crystal, system, theory, remark, result
amorphous In-Ga-Zn-O (In:Ga:Zn = 2:1:2), "O atom (bonded to 2 Ga and 1 Zn; 3.35 Å from the defect) at an O vacancy (charge +2; the missing O was bonded to 1 Ga and 3 Zn; nearest metals Ga at 1.8 Å, Zn at 2.0 Å, Zn at 2.2 Å, Zn at 2.7 Å and In at 3.6 Å)", HSE06 on r²SCAN geometries, such values missed their lab check; a learned potential made the glass, quadrupole coupling C_Q of ¹⁷O -2.28 MHz
"antipolar orthorhombic (Pbca) HfO2 with Y on 6.25% of the cation sites, compensating vacancies on 1.56% of the O sites and uncompensated vacancies on 1.56% of the O sites", "stress-free, one quasi-random Hf30Y2O62 cell", DFT-LDA, not checked against measurements, energy relative to the polar Pca21 phase -5.8 meV per formula unit
the gas-phase dissociative electron attachment e⁻ + MePO3H2 → CH2P(O)(OH)2 + H⁻, parent molecule: methylphosphonic acid, B2GP-PLYP-D3(BJ)//ωB97X-D3(BJ), not checked against measurements, thermochemical threshold energy at 0 K 3.82 eV
germanium (space group Fd-3m) substitutionally doped with antimony to 3.4×10²⁰ atoms/cm³ (0.781 atomic percent), "periodic charge-neutral doping, pristine r2SCAN lattice constants, SOC not included, using the L-valley conduction band edge", LAK on r²SCAN geometries, not checked against measurements, "band velocity relative to the undoped band's (corrected for the array's band folding, at the Fermi surface) 0.99; spectral weight kept by the unfolded band (at the Fermi surface) 98 %; share of the band on Sb (at the Fermi surface) 2.5 %; share of the band on the replaced atom before doping (at the Fermi surface) 0.8 %"